With GGA-PBEsol, we obtain for PbCd4Se5 (Imm2) an average volume per atom of 30.0 Å3/atom.
With B3PW91, we obtain for AsCdInS (R3m, rhombohedral) (+1.5% axial strain in the [0001] direction) a theoretical E$_{gap}$ of 0.98 eV.
With LDA, we obtain for SSe$_{3}$TaW (Pm, monoclinic) ((001) biaxial strain, ε = -1.5%) an average DOS within approximately ±0.2 eV of the Fermi level of 0.556 states/eV per atom.
With r²SCAN+rVV10, we obtain for Rh5Au (P4/mmm) (on the lattice of Pt5Au) an average DOS within approximately ±0.2 eV of the Fermi level of 1.522 states/eV per atom.
Calculations on Cu5Sn (C2/m) with HSE06 yield an average volume per atom of 13.6 Å3/atom.
Calculations on BBeZn (F-43m, cubic) with r²SCAN yield a ρ of 4.706 g cm⁻³, an average nearest-neighbor distance of 2.137 Å, a lattice parameter along the a axis of 4.936 Å and an avg. NN distance at the Zn site (4 neighbors) of 2.137 Å.
Calculations on Al$_{4}$As$_{4}$GaInP$_{2}$ (Cm, monoclinic) ((100) biaxial strain, ε = +3%) with GGA-PBEsol yield a minimum optical phonon frequency ω$_{min}$ at the Γ point (imaginary modes negative) of 67.38 1/cm.
With r²SCAN, we obtain for CaI$_{6}$RhTl (P312, trigonal) a formation energy from the elements of -1.04 eV per atom.